DFT results

MGGAC gives Mg4 Sc1 Se5 (I4/mmm) a calculated band gap of 0.00 eV.
HSE06 gives Ag2 Ge1 S1 Te2 (100) (Cmc2_1) (6.5 Å thin film) an ionization energy of 5.66 eV.
optPBE-vdW predicts that a substitutional Zn dopant (Zn_Ru) in hexagonal close-packed ruthenium metal (1 of 36 replaced) has a density of states within about 0.4 eV of the Fermi level of 0.848 states/eV per atom.
PBEsol gives a (010) film of Ca6Pt5Ag (about 7 Å thick ({110} on the underlying cubic axes), with Mg for the outermost Ca) (remark: doubtful) a density of states within about 0.2 eV of the Fermi level of 0.385 states/eV per atom.
HSE06 predicts that a neutral Sn-site vacancy (V_Sn) (site 2 of 3) in In1 Ni2 Sn1 (Pmm2) (pure-element reservoirs, 24-atom supercell) (remark: doubtful: it includes the strain energy of another functional's geometry) has a formation energy of 2.92 eV.
PBEsol gives N7 Nb2 Ti3 W2 (P3m1) a formation energy of -1.27 eV/atom.
HSE06 gives Ga on the Co site (Ga_Co) in Al1 Co1 Si1 (F-43m) (1 of 8 replaced) a substitution energy of 0.22 eV.
PBEsol gives Al substituting for Si in a sheet of SiP (1 in 32) (remark: doubtful) an electron affinity of 5.75 eV.
HISS predicts that As1 Ba2 Pt6 Si1 (11-20) (R-3m) (10.0 Å thin film) has a density of states within about 0.2 eV of the Fermi level of 0.236 states/eV per atom.
r²SCAN+rVV10 predicts that a neutral Br vacancy in a sheet of PtSe2Br2 (20-atom cell, from the pure elements) (remark: doubtful: it includes the strain energy of another functional's geometry) has a formation energy of 1.61 eV.
PBEsol predicts that a (101) film of Mg5Zr4 (about 8 Å thick ({103} on the underlying tetragonal axes), with Cd for the outermost Mg) has a density of states within about 0.2 eV of the Fermi level of 0.885 states/eV per atom.
r2SCAN gives Ga2 Mn1 Rh3 (P-3m1) a density of states within about 0.4 eV of the Fermi level of 0.257 states/eV per atom, a spin polarisation near the Fermi level of 25.11 % and a largest spin moment on one atom of 3.909 μB.
r2SCAN predicts that C5 Ta4 W1 (I4/mmm) has a volume of 11.0 Å³/atom.
HSE06 predicts that Be on the B site (Be_B) in Al1 B1 In2 Sb4 (Pmm2) (1 of 4 replaced) (remark: doubtful) has a substitution energy of -1.41 eV.
MS0 predicts that a neutral Ti-site vacancy (V_Ti) in Mg1 Pd1 Ti1 (P4/nmm) (pure-element reservoirs, 54-atom supercell) (remark: doubtful: it includes the strain energy of another functional's geometry) has a formation energy of 3.55 eV.
HSE06 predicts that Fe2Ir (C2/m) (remark: doubtful: it includes the strain energy of another functional's geometry) has a formation energy of -0.20 eV/atom.
r2SCAN gives Ag on the Cu site (Ag_Cu) in Co2 Cu1 Mn1 N1 (P2/m) (1 of 6 replaced) (remark: doubtful) a substitution energy of 0.20 eV.
r2SCAN gives a neutral Hf-on-Zr antisite defect (Hf_Zr) in Al1 Hf2 Zr1 (P4/mmm) (supercell of 32 atoms) a density of states within about 0.4 eV of the Fermi level of 0.770 states/eV per atom.
r2SCAN predicts that ordered Ta0.4375Nb0.5625 (Pm-3m) has a density of states within about 0.4 eV of the Fermi level of 1.324 states/eV per atom.
PET-OMat-S (machine-learned potential) gives Al substituting for Si in BaSi2 (P4332) (1 in 32) a substitution energy of 0.00 eV.
r2SCAN predicts that a neutral H interstitial (H_i) in Ac1 Ge1 Mo1 O6 (P312) (supercell of 27 atoms) has a density of states within about 0.4 eV of the Fermi level of 0.167 states/eV per atom, a spin polarisation near the Fermi level of 94.56 %, a net spin moment of the cell of 4 μB and a largest spin moment on one atom of 1.319 μB.
PBEsol gives Ru7Rh2Ni (P3m1) a density of states within about 0.4 eV of the Fermi level of 1.029 states/eV per atom.
HSE06 gives a neutral As interstitial in Ba4As2ClI (P2/m) (32-atom cell, from the pure elements) (remark: doubtful: it includes the strain energy of another functional's geometry) a formation energy of 0.98 eV.
r2SCAN predicts that Ni on the Co site (Ni_Co) in Cs2CoF6 (cesium hexafluorocobaltate(IV)) (Fm-3m) (1 of 4 replaced) has a lattice constant a of 8.900 Å, a mean distance from the doped site to its 6 nearest neighbours of 1.789 Å and a change in volume per atom of -0.361 %.